Ga₂O₃ (R3̄) (under 6 GPa) was studied in rVV10, where its computed Eg (direct) equals 3.222 eV. Measurements on Ga2O3 (β, C2/m) at ambient pressure find a smallest direct gap of 4.9 eV (ARPES). Mg₂CdZn₃S₆ (P3m1) was studied in HSE06, where its computed Eg (direct) equals 1.934 eV.